DFT results

- B4Al3Sb4As3 [Imm2, No. 44]: PET-OMat-S (machine-learned potential) Debye temperature derived from elastic moduli 335.8 K
- stannic oxide [Pbca, No. 61]: SG4 Debye temperature derived from elastic moduli 470.8 K [observed: SnO2 (P42/mnm): Debye temperature = 570 K]
- Sc2ZrPd [P4/mmm]: r²SCAN Debye temperature derived from elastic moduli 317.2 K
- Sc5Co4Si [P4/mmm]: PBEsol Debye temperature derived from elastic moduli 415.1 K
- Cs2SiCl5Br [I4mm, No. 107]: PBEsol Debye temperature derived from elastic moduli 146.1 K
- Mg6Te5Se [C2/m, No. 12]: HSE06 Debye temperature derived from elastic moduli 305.0 K
- NbNi3 [Pmmn]: r²SCAN Debye temperature derived from elastic moduli 440.1 K
- MnZr2Si2 [C2/m, No. 12]: r²SCAN Debye temperature derived from elastic moduli 520.8 K
- TaAlN2O [P4mm, No. 99], at 10 GPa: HSE12s+SOC Debye temperature derived from elastic moduli 420.2 K
- orthorhombic CaTiO3 [Pnma]: PBEsol Debye temperature derived from elastic moduli 764.2 K [observed: Debye temperature = 750 K (perovskite, from elastic constants, from room-temperature mean sound velocity)]
- In2CS [P-4m2]: PBEsol Debye temperature derived from elastic moduli 314.4 K
- ZrCo5 [Cmmm]: MACE-MPA-0 (machine-learned potential) Debye temperature derived from elastic moduli 442.2 K